| Formula | System | Method | Remark | Harmonic frequency ω [cm-1] |
|---|---|---|---|---|
| OH-terminated α-cristobalite SiO<sub>2</sub>(101) with 4.9 single Si-OH groups per nm² | band of the bend of CH bonded to two C and Ru (the 6th highest in wavenumber of 8 such; one mode per cell) at the reacting site after the step Ru(chd)(CO)3 → Ru(chd)(CO)2* + CO (chd = 1,3-cyclohexadiene), computational cell 1.6 nm² in area | r2SCAN+rVV10 | such values missed their lab check in r2SCAN+rVV10; the product may have lower forms | 973 |